Simulation summary

FeO6SbV (No. 102)
functional: spin-polarised G₀W₀@r²SCAN
E(lowest empty d) − E_CBM (G0W0, r2SCAN starting point): 0.00 eV